When rhombohedral RbNbI<sub>6</sub> (R-3, No. 148) is calculated with TASK (remark: doubtful), the hole mass (harmonic mean over directions) is 0.620 m_e.